{"compound": "Rh5Y8C12", "space_group": "C2/m", "method": "r²SCAN", "net moment [μB/atom]": 0.0}
{"compound": "ordered Sr0.5Ca0.5O", "space_group": "Pnma", "method": "r²SCAN", "bulk modulus [GPa]": 92}
{"compound": "chalcopyrite SnZnP2(111) surface", "space_group": "I-42d", "method": "r²SCAN+rVV10", "remark": "may be polar", "surface energy [J/m2]": 1.1}
{"compound": "IrSc6O12", "space_group": "R-3", "method": "r²SCAN+rVV10", "shear modulus [GPa]": 78, "Young's modulus [GPa]": 204}
{"compound": "Pd3Ag", "space_group": "I4/mmm", "system": "(114) surface", "method": "r²SCAN", "surface energy [J/m2]": 1.4}
{"compound": "Pt3Se4", "space_group": "R-3m", "method": "r²SCAN+rVV10", "energy of formation [eV/atom]": -0.4}
{"compound": "LiAgGa2S4", "space_group": "I-4", "method": "HSE06", "calculated least direct gap [eV]": 3.20, "calculated band gap with spin-orbit coupling [eV]": 3.20, "density [g/cm³]": 3.80, "energy above competing phases [meV/atom]": -1}
{"compound": "Co3FeNb2(10-12) surface", "space_group": "P63/mmc", "method": "r²SCAN", "surface energy [J/m2]": 2.8}
{"compound": "ordered Mg0.8Zn0.2O", "space_group": "C2/m", "method": "r²SCAN+U, scaled to measurement", "energy of Mn²⁺'s emission from r2SCAN+U [eV]": 1.68}
{"compound": "Zn3BeSe4", "space_group": "P-43m", "method": "HSE06", "calculated band gap [eV]": 2.9}
{"compound": "CdRh15Y16", "space_group": "Fm-3m", "method": "r²SCAN", "net moment [μB/atom]": 0.0}
{"compound": "NiOsSb6", "space_group": "C2/m", "method": "PBEsol", "net moment [μB/atom]": 0.0}